Compound & Space group & Functional & Remark & Computed electronic band gap [eV] \\
\hline
Al3CuY2 & P3m1, no. 156 & r2SCAN & - & 0.00 \\
In6Ag6La & Immm, no. 71 & r2SCAN & - & 0.00 \\
Ni2SrCs3F9 & P-3m1, no. 164 & HSE06 & - & 6.40 \\
V2AmK2RbO8 & P-3m1, no. 164 & HSE06 & - & 3.13 \\
WZn2CaN4 & Pmn21, no. 31 & HSE06 & - & 3.47 \\
RuPr3O7 & Amm2, no. 38 & HSE06 & 4f levels left out & 2.51 \\
GaNi14Ti & P4/mmm, no. 123 & r2SCAN & - & 0.00 \\
Tl3RbBr6 & P21/c, no. 14 & HSE06 & - & 2.28 \\
Bi2Pt2TiMg & I-42d, no. 122 & HSE06 & - & 0.00 \\
Ni(BrO4)2·6H2O & P-3 & HSE06 & - & 5.15 \\
SnK3F7 & Cm, no. 8 & HSE06 & - & 6.60 \\
C29H20CoN2O3P & C2, no. 5 & HSE06 & - & 4.53 \\
CoBi2O5 & C2/c, no. 15 & HSE06 & - & 0.59 \\
C7H5N5O3 & Pnma & HSE06 & - & 2.45 \\
CrTiS4 & P2/m & HSE06 & - & 0.00 \\
IrInBa4O8 & Cmmm, no. 65 & r2SCAN & - & 0.34 \\